DFT results

1. amorphous In-Ga-Zn oxide (In:Ga:Zn = 3:1:2), Zn atom (bonded to 4 O; to 5 O without the defect; 2.66 Å from the defect) at an O vacancy holding one H (charge -1; as H on metal; the missing O was bonded to 2 In and 2 Zn; nearest metals In at 1.3 Å, In at 1.7 Å, In at 2.8 Å, Zn at 3.8 Å and Ga at 3.8 Å): HSE06 on r2SCAN geometries (remark: such values missed their lab check; a learned potential made the glass; metals trap two of the electrons, and in HSE06 such forms are almost never as stable as charge +1) nuclear quadrupole coupling constant C_Q of ⁶⁷Zn -15.3 MHz